Computed values

HfZrS3Se [P3m1], neutral native zirconium interstitial, 24-atom simulation cell
functional: DFT-PBE
calculated energy gap between occupied and unoccupied states: 0.000 eV

In4Ga2P3Sb3 [Pmm2]
functional: DFT (LDA)
calculated energy gap between occupied and unoccupied states: 0.000 eV

InGa2PAs2 [P3m1], Se substituting for As (next to 1 Ga and 3 In), 25% Se
functional: DFT-HSE06
calculated energy gap between occupied and unoccupied states: 0.000 eV

In2Ga2P3As [R3m]
functional: PBE+D3
calculated energy gap between occupied and unoccupied states: 0.000 eV

InGa2P3 [P21], neutral vacancy on the phosphorus sublattice (site 3 of 3), 24-atom simulation cell
functional: DFT-r2SCAN
calculated energy gap between occupied and unoccupied states: 0.000 eV

SnSi4 [C2/m]
functional: DFT-PBE
remark: doubtful
calculated energy gap between occupied and unoccupied states: 0.201 eV

antimony telluride [R-3m]
functional: revPBE+D3
calculated energy gap between occupied and unoccupied states: 0.039 eV

TiSnSSe3, substitutional arsenic impurity at the sulfur site in a sheet, substitution level 1/6
functional: DFT-PBE
calculated energy gap between occupied and unoccupied states: 0.000 eV

Li2VO2 [C2/m], neutral Li vacancy, 30-atom cell
functional: DFT-PBEsol
calculated energy gap between occupied and unoccupied states: 0.000 eV

chalcopyrite zinc germanium arsenide, with +3% equibiaxial strain applied parallel to (001)
functional: DFT (LDA)
remark: doubtful: the k-points may have missed a band edge, or a crossing of bands
calculated energy gap between occupied and unoccupied states: 0.064 eV

TaNbO5 [Cm], neutral vacancy on the tantalum sublattice, 28-atom simulation cell
functional: DFT-PBE
remark: doubtful
calculated energy gap between occupied and unoccupied states: 0.132 eV

BaGaGeH [Cm], with +4.5% equibiaxial strain applied parallel to (11-20)
functional: DFT-r2SCAN
calculated energy gap between occupied and unoccupied states: 0.156 eV

Y3Sc5N8 [Cmm2], substitutional carbon impurity at the nitrogen site (site 4 of 4), doped with 6.25% carbon
functional: DFT-PBEsol
calculated energy gap between occupied and unoccupied states: 0.000 eV

WMoTe4 [P-6m2], substitutional phosphorus impurity at the tellurium site (next to 3 Mo), substitution level 1/16
functional: DFT-HSE06
remark: doubtful: the step to a band edge, which was taken from another method's bands, may not hold here
calculated energy gap between occupied and unoccupied states: 0.000 eV

GeSi5C5Sn [Cm]
functional: DFT-PBE
calculated energy gap between occupied and unoccupied states: 0.096 eV

In2AlAsSb2 [P3m1], neutral hydrogen interstitial defect, biaxially strained by +2% in the (0001) plane (ordered-cell indices), supercell of 24 atoms
functional: DFT-PBEsol
calculated energy gap between occupied and unoccupied states: 0.000 eV

Sn2GeSeTe2 [P3m1], In substituting for Sn (6-fold site), 1 in 8
functional: DFT (LDA)
calculated energy gap between occupied and unoccupied states: 0.000 eV

HZO [Pc], substitutional nitrogen impurity at the oxygen site (site 2 of 4), doped with 6.25% nitrogen
functional: mBJ
calculated energy gap between occupied and unoccupied states: 2.816 eV

SnSi5Ge6 [P31m]
functional: DFT-PBE
calculated energy gap between occupied and unoccupied states: 0.148 eV

B2 IrGa, substitutional silver impurity at the iridium site, substitution level 1/16
functional: mBJ
calculated energy gap between occupied and unoccupied states: 0.000 eV

Y2ScInN4 [I4/mmm], neutral vacancy on the indium sublattice, 32-atom simulation cell
functional: DFT-r2SCAN
remark: doubtful: the moment doesn't fit the electron count, so bands are partly filled on this k-mesh
calculated energy gap between occupied and unoccupied states: 0.000 eV

Si2P2S [Cmc21], neutral vacancy on the phosphorus sublattice, 30-atom simulation cell
functional: PBE0@PBE
calculated energy gap between occupied and unoccupied states: 1.407 eV
total magnetization of the cell: 1 Bohr magnetons
maximum atom-resolved spin moment: 0.177 Bohr magnetons

HfPtS2Se2 [Imm2], Bi substituting for Hf, 1 in 4
functional: r²SCAN+D3(BJ)-ATM
calculated energy gap between occupied and unoccupied states: 0.000 eV

InGa3Sb4 [Amm2], Sn substituting for Sb (next to 2 Ga and 2 In), 25% Sn
functional: DFT-PBE
calculated energy gap between occupied and unoccupied states: 0.000 eV